Compound  System  Method  Remark  Result
hydroxylated α-quartz SiO2(10-10) with 7.6 vicinal silanols nm⁻²  etch step (*O)2Si(OH)2 + H2O(g) → (*O)Si(OH)3 + *OH (H2O breaking the Si-O back bond, with a neighbouring group of the surface as the proton's relay; once the site has reacted with 1 H2O), 1.31 nm² cell  r²SCAN+rVV10  -  energy of the highest occupied state of the initial slab, referenced to vacuum -8.52 eV; energy of the lowest unoccupied state of the initial slab, referenced to vacuum -2.19 eV; μ_⊥(TS) − μ_⊥(initial surface) per cell, positive toward the vacuum 0.23 e Å
P-on-C substitutional center near the interface of SiO2 with the polar basal planes of 4H-SiC  1.2 Å into the 4H-SiC from interface 1, the Si face, (0001), of 4H-SiC against SiO2, at a site bonded to 4 Si, Fermi level at the VBM of 4H-SiC, against black P and graphite  HISS  one site in one model; not checked against measurements  formation energy (q = +1) -0.92 eV